First-principles data

1. BeHB2O4(OH) [P1]: r2SCAN0 theoretical electronic band gap 8.46 eV
2. MoNb [Cmmm]: r²SCAN theoretical electronic band gap 0.00 eV
3. La₃SbTe₃ [C2]: r²SCAN theoretical electronic band gap 0.82 eV
4. SrCa2Br6 [Pbcn]: HSE06 with spin-orbit coupling theoretical electronic band gap 5.76 eV
5. CsNbI4Cl2 [C2]: HSEsol theoretical electronic band gap 1.26 eV
6. CrSe₂Tl [R3m]: HSE theoretical electronic band gap 0.19 eV
7. GeK₂S₅Sc₂ [R3m]: HSE theoretical electronic band gap 1.93 eV
8. ordered K₀.₅Na₀.₅NbO₃ [Pm]: HSE theoretical electronic band gap 3.35 eV
9. Au₇Rb₃ [Cmmm]: HSEsol theoretical electronic band gap 0.00 eV
10. Be₂Bi₂O₅ [C2]: HSE theoretical electronic band gap 2.17 eV
11. Fe(OH)3 [R3c]: r²SCAN theoretical electronic band gap 1.96 eV
12. AlBBeO₄ [R3]: PBE0 theoretical electronic band gap 8.48 eV
13. RbCdAuS2 [Pcca]: GGA-PBE theoretical electronic band gap 1.97 eV; vs lab value: RbCdAuS2 (orthorhombic): band gap 2.81 eV
14. CdGeLa₂O₆ [R3̄]: HSE theoretical electronic band gap 4.75 eV
15. CsFeMnTe₃ [C222₁]: HSE theoretical electronic band gap 1.13 eV
16. Al₂P₄Sr₃ [C2/c]: HSE theoretical electronic band gap 1.95 eV
17. Cl₁₂K₄Ru₃ [R3̄m]: r2SCAN+rVV10 theoretical electronic band gap 0.55 eV
18. Br₄MnTi [P3̄m1]: r2SCAN+rVV10 theoretical electronic band gap 0.76 eV
19. Cs₄F₁₁Ni₂Tl₃ [I4/mmm]: r2SCAN+U theoretical electronic band gap 3.89 eV
20. Ag₅F₃ [R32]: HSE theoretical electronic band gap 2.13 eV
21. barium zinc fluoride [I4₁/a]: HSE theoretical electronic band gap 7.54 eV
22. AgCs₂S₄Ta [C2]: an optimally tuned hybrid with spin-orbit coupling theoretical electronic band gap 4.22 eV
23. Mg₂N₂Sr [P3̄m1]: HSE theoretical electronic band gap 2.95 eV
24. KPRh₂Si [Pnma]: HSE theoretical electronic band gap 0.00 eV
25. As₄Ba₂NaSn₂ [C2/m]: r²SCAN theoretical electronic band gap 0.00 eV
26. LiO₄VY [P4̄2₁m]: r2SCAN+U theoretical electronic band gap 1.32 eV
27. F₈Lu₂Pb [C2/m]: HSE theoretical electronic band gap 7.38 eV
28. B₂Nb₂Zr [P4/mbm]: r²SCAN theoretical electronic band gap 0.00 eV
29. As₂EuOs₂ [I4/mmm]: r²SCAN theoretical electronic band gap 0.00 eV
30. ZrV2N2 [P-421m]: GGA-PBE theoretical electronic band gap 0.00 eV
31. AlF₆LiRb₂ [P6₃mc]: HSE theoretical electronic band gap 9.94 eV
32. Co2RhSn [F-43m]: r²SCAN theoretical electronic band gap 0.00 eV